- tetragonal ErAgAs2 (P4/nmm): r²SCAN+rVV10 (remark: 4f levels left out) theoretical band gap E_g 0.00 eV
- 3C-SiC (F-43m): r²SCANh theoretical band gap E_g 2.28 eV [experimental value: band gap 2.4 eV (beta)]